DFT results

* a-HfO₂ (6.7 OH/nm²), reaction O-H* + Y(MeCp)3 → O-Y(MeCp)2* + MeCpH (Y(MeCp)3 = tris(methylcyclopentadienyl)yttrium) at a full inhibitor layer of aniline (bound by aniline + OH* → C6H6N* + H2O; 4.2 per nm²), in-plane cell area 1.19 nm², pressure of the gas 10 Pa: transition-state theory on HSE06-D3(BJ)//r2SCAN+rVV10 (remark: not checked against measurements; a surface atom is drawn up, over an unknown barrier; from a constrained structure, not a true saddle; one patch of a glass that a learned potential made; with estimated vibrations) Arrhenius E_a of the reaction from the adsorbed state at 250 °C 3.53 eV, common logarithm of the forward reaction rate coefficient (per second, from the adsorbed state) at 250 °C -23.0, log10 of the fraction of impinging molecules that react at 250 °C -33.5
* bare TiN(100), reaction [C4H9S]* + SiH3(NSi2H6) → NSi2H6* + [C4H9S]SiH3 at a full inhibitor layer of butanethiol (bound by BuSH → C4H9S* + ½ H2; 5.6 per nm²), less one molecule per cell,, 1.78 nm² cell: r2SCAN+rVV10 (remark: not checked against measurements; its electronic state is in doubt; other bonds change too; the reference layer relaxed to a lower form) energy change of reaction from isolated reactants to adsorbed products 0.34 eV
* bare Cu(111) surface, reaction HfCp(NMe2)3 → C11H22HfN3* + H* (by C-H scission; HfCp(NMe2)3 = (cyclopentadienyl)tris(dimethylamido)hafnium) at a full inhibitor layer of thiophene (bound by thiophene → C4H3S* + ½ H2; 4.7 per nm²), less one molecule per cell,, slab cell with a surface area of 1.48 nm²: r2SCAN+rVV10 (remark: not checked against measurements) apparent activation energy relative to the separated reactants 0.20 eV, surface reaction barrier starting from the adsorbed state 1.04 eV, change in transition-state energy due to the inhibitor (inhibited − uninhibited, most favorable site on each) 0.84 eV
* amorphous MoO₃ with an OH density of 4.1 nm⁻², as a model of native Mo oxide, reaction [C2H3O2]* + Ru(tmm)(CO)3 → [C2H3O2]Ru(tmm)(CO)2* + CO (Ru(tmm)(CO)3 = tricarbonyl(trimethylenemethane)ruthenium) at a full inhibitor layer of acetic acid (bound by AcOH + OH* → C2H3O2* + H2O; 4.1 per nm²), in-plane cell area 1.46 nm², pressure of the gas 10 Pa: transition-state theory on r2SCAN+rVV10 (remark: not checked against measurements; a structure isn't fully relaxed; from a constrained structure, not a true saddle; one patch of a glass that a learned potential made; the reference layer relaxed to a lower form; with estimated vibrations) log10 of the site-normalised net rate (s⁻¹) at 150 °C, parallel reactions not considered -14.9, log10 of the site-normalised net rate (s⁻¹) at 250 °C, parallel reactions not considered -12.0, log10 of the site-normalised net rate (s⁻¹) at 350 °C, parallel reactions not considered -10.0
* hydroxylated (1̄11) surface of monoclinic ZrO₂, with 4.5 bridging OH groups per nm², reaction Mo(cht)(CO)3 → Mo(cht)(CO)2* + CO (Mo(cht)(CO)3 = tricarbonyl(cycloheptatriene)molybdenum), in-plane cell area 1.33 nm², pressure of the gas 10 Pa: transition-state theory on r2SCAN+rVV10 (remark: this method missed its lab check on sticking probabilities; a lower, reacted state exists; the saddle may be that of another motion; with estimated vibrations) decadic logarithm of the reverse reaction rate constant, k in s⁻¹, at 250 °C 1.6, log10 of the fraction of impinging molecules that react at 250 °C -14.6
* bare W(110) surface, reaction [C6H5N]H* + Zr(NMe2)4 → [C6H5N]Zr(NMe2)3* + HNMe2 (Zr(NMe2)4 = tetrakis(dimethylamido)zirconium) at a full inhibitor layer of aniline (bound by aniline → C6H6N* + ½ H2; 2.7 per nm²), in-plane cell area 1.48 nm², pressure of the gas 10 Pa: transition-state theory on r2SCAN+rVV10 (remark: not checked against measurements; with estimated vibrations) log10 of the site-normalised net rate (s⁻¹) at 150 °C, parallel reactions not considered -4.2, log10 of the site-normalised net rate (s⁻¹) at 250 °C, parallel reactions not considered -4.8, log10 of the site-normalised net rate (s⁻¹) at 350 °C, parallel reactions not considered -5.1
* a-SiO₂ (4.1 OH/nm²), bis(ethylcyclopentadienyl)ruthenium adsorbed on a full inhibitor layer of (dimethylamino)dimethyl(octyl)silane (bound by SiMe2(nOct)(NMe2) + H* → SiC10H23* + C2H7N; 2.8 per nm²), less one molecule per cell,, in-plane cell area 1.45 nm², pressure of the gas 10 Pa: transition-state theory on HSE06-D3(BJ)//r2SCAN+rVV10 (remark: not checked against measurements; a better pose may have been missed; one patch of a glass that a learned potential made; the reference layer relaxed to a lower form; the slab has a lower form; with estimated vibrations) log10 of the equilibrium fractional coverage by the intact molecule at 250 °C, ignoring reactions -6.6
* bare Ru(0001) surface, reaction [C4H7O]* + MoO2Cl2 → Cl* + [C4H7O]MoO2Cl* at a full inhibitor layer of butanal (bound by butanal → C4H7O* + ½ H2; 3.8 per nm²), in-plane cell area 1.57 nm², pressure of the gas 10 Pa: transition-state theory on optB88-vdW//r2SCAN+rVV10 (remark: not checked against measurements; from a constrained structure, not a true saddle; the product can fall back, so it assumes a further step that takes 1 s; with estimated vibrations) log10 of the site-normalised net rate (s⁻¹) at 250 °C, parallel reactions not considered 3.7, log10 of the site-normalised net rate (s⁻¹) at 400 °C, parallel reactions not considered 0.2, log10 of the site-normalised net rate (s⁻¹) at 550 °C, parallel reactions not considered -2.3
* hydroxylated wurtzite ZnO(0001) (5.6 bridging OH/nm²), tetrakis(dimethylamido)hafnium adsorbed on a full inhibitor layer of aniline (bound by aniline + OH* → C6H6N* + H2O; 4.9 per nm²), in-plane cell area 1.44 nm², pressure of the gas 10 Pa: transition-state theory on r2SCAN+rVV10 (remark: not checked against measurements; the polar slab has an unscreened field; with estimated vibrations) log10 of the equilibrium fractional coverage by the intact molecule at 250 °C, ignoring reactions -9.4
* bare CoSi₂(111) slab with a Si-Co-Si top trilayer, MoCl5 adsorbed on a full inhibitor layer of aniline (bound by aniline → C6H6N* + H*; 3.6 per nm²), less one molecule per cell,, slab cell with a surface area of 1.10 nm²: transition-state theory on r2SCAN+rVV10 (remark: not checked against measurements; with estimated vibrations) Arrhenius activation energy E_a,des for desorption of the intact molecule, T = 400 °C 2.44 eV, log10 of the attempt frequency for molecular desorption in s⁻¹ at 400 °C 18.9, decadic logarithm of the molecular desorption rate constant in s⁻¹ at 250 °C -4.7, decadic logarithm of the molecular desorption rate constant in s⁻¹ at 400 °C 0.6, decadic logarithm of the molecular desorption rate constant in s⁻¹ at 550 °C 3.9
* Si(100)-(2×1):H with one H per dimer atom versus amorphous HfO₂ with 6.7 OH nm⁻², initial uptake of MoO2Cl2 with no inhibitor, partial pressure of the precursor: 10 Pa: transition-state theory on r2SCAN+rVV10 (no better than guessing on published processes) (remark: this method missed its lab check on sticking probabilities; first steps on ideal surfaces, not a film's selectivity; one patch of a glass that a learned potential made; the limits are for a further step that takes 1 s or no time; this approach missed its lab check on selectivity; uptake on H-terminated Si may be too low) lower-limit uptake-rate ratio of hydrogen-passivated silicon to HfO₂ at 250 °C (log10 scale) -10.8, lower-limit uptake-rate ratio of hydrogen-passivated silicon to HfO₂ at 400 °C (log10 scale) -9.2, lower-limit uptake-rate ratio of hydrogen-passivated silicon to HfO₂ at 550 °C (log10 scale) -8.1, upper bound on log10 of the ratio of the uptake rate on H-terminated Si to that on HfO₂ at 250 °C -7.9, upper bound on log10 of the ratio of the uptake rate on H-terminated Si to that on HfO₂ at 400 °C -7.1, upper bound on log10 of the ratio of the uptake rate on H-terminated Si to that on HfO₂ at 550 °C -6.5
* H-terminated Si(110) (one H per top-layer Si atom), reaction MoCl5 → MoCl5* (in which the surface's Si-Si bond parts), in-plane cell area 1.25 nm², pressure of the gas 10 Pa: transition-state theory on optB88-vdW//r2SCAN+rVV10 (remark: r2SCAN+rVV10 missed its lab check on sticking probabilities; the product can fall back, so it assumes a further step that takes 1 s; with estimated vibrations) log10 of the site-normalised net rate (s⁻¹) at 150 °C, parallel reactions not considered -15.3, log10 of the site-normalised net rate (s⁻¹) at 250 °C, parallel reactions not considered -15.0, log10 of the site-normalised net rate (s⁻¹) at 350 °C, parallel reactions not considered -14.8, log10 of the site-normalised net rate (s⁻¹) at 450 °C, parallel reactions not considered -14.6
* a-Al₂O₃ (7.2 OH/nm²), bis(acetylacetonato)dioxomolybdenum adsorbed on a full inhibitor layer of (dimethylamino)trimethylsilane (bound by SiMe3(NMe2) + H* → SiC3H9* + C2H7N; 2.7 per nm²), in-plane cell area 1.11 nm², pressure of the gas 10 Pa: transition-state theory on HSE06-D3(BJ)//r2SCAN+rVV10 (remark: not checked against measurements; one patch of a glass that a learned potential made; the slab has a lower form; with estimated vibrations) log10 of the equilibrium fractional coverage by the intact molecule at 250 °C, ignoring reactions -5.9
* amorphous Si2N2O with 1.7 NH2, 3.4 OH and 3.4 NH per nm², reaction N-H* + Hf(OtBu)4 → N-Hf(OtBu)3* + tBuOH (Hf(OtBu)4 = tetrakis(tert-butoxo)hafnium), 1.18 nm² cell: ωB97M-V//r2SCAN+rVV10 (remark: not checked against measurements; its edge-sharing tetrahedra may be unusually reactive; one patch of a glass that a learned potential made; the slab has a lower form) energy change of reaction from isolated reactants to adsorbed products -1.27 eV, net reaction energy with reactants and products at infinite separation -0.19 eV, ΔE_rxn (separated reactants → separated products, surface annealed) -0.47 eV, reaction energy for desorption of the gaseous product 1.08 eV
* AlN(0001) with three NH₂ and one NH₃ per four surface Al atoms, reaction N-H* + HfCp(NMe2)3 → N-Hf(C5H5)(NMe2)2* + HNMe2 (HfCp(NMe2)3 = (cyclopentadienyl)tris(dimethylamido)hafnium), slab cell with a surface area of 1.00 nm²: r2SCAN+rVV10 (remark: not checked against measurements; the polar slab has an unscreened field) net reaction energy with reactants and products at infinite separation -0.01 eV
* bare WC(0001), ending in W, MoCl5 adsorbed on a full inhibitor layer of (dimethylamino)trimethylsilane (bound by SiMe3(NMe2) → SiC4H12N* + CH3*; 1.1 per nm²), 0.88 nm² cell, gas at 10 Pa: transition-state theory on r2SCAN+rVV10 (remark: not checked against measurements; with estimated vibrations) log10 of the equilibrium fractional coverage by the intact molecule at 400 °C, ignoring reactions 0.0